compound  space group  method  result
triclinic SbSiSe4  P-1  r2SCAN+rVV10  ΔH_f -0.3 eV atom⁻¹
orthorhombic CoGaAl  Cmcm  r²SCAN  crystal density 5.76 g cm⁻³; energy relative to competing phases 62 meV/atom; cohesive energy E_c 4.02 eV atom⁻¹; total DOS at the Fermi energy 0.32 per eV per atom
AgNbF6  Fm-3m  AFQMC on the volume (with the RPA's size correction)  volume from auxiliary-field quantum Monte Carlo 20.52 Å3/atom; AFQMC volume correction 0.1 %
monoclinic CoThCl6  C2/c  r2SCAN+U+rVV10  crystal density 4.19 g cm⁻³; energy relative to competing phases 24 meV/atom